DFT results

LC-ωPBE-D3(BJ)/SMD//B3LYP-D4 gives the HF + Si(GeH3)4 reaction yielding SiF(GeH3)3 + GeH4 in water (undissociated molecules at 1 mol/L in pure water, no explicit solvent) (remark: checked against only a few measurements; the continuum hydrates HF too weakly) a change in Gibbs energy on reaction at 25 °C of -60.0 kJ mol⁻¹. DLPNO-CCSD(T)/CBS//B3LYP-D4 plus ωB97M-V/SMD solvation predicts that the aqueous-phase reaction of H3PO4 with SiH(OSiH3)3 to form P(O)(OH)2(OSiH(OSiH3)2) and SiH3(OH) (undissociated molecules at 1 mol/L in pure water, no explicit solvent) (remark: checked against only a few measurements) has a change in Gibbs energy on reaction at 25 °C of 14.3 kJ mol⁻¹.